formula & space group & system & method & remark & defect formation energy [eV] \\
\hline
BiGeNaTe$_3$ & P3m1 & neutral Ge self-interstitial, 24-atom cell, from the pure elements & BLYP & doubtful: it includes the strain energy of another functional's geometry & 2.87 \\